Calculated properties

| crystal | space group | theory | density of states within about 0.2 eV of the Fermi level [states/eV per atom] |
|---|---|---|---|
| IrSrSi | P4/nmm | HSE12s | 0.411 |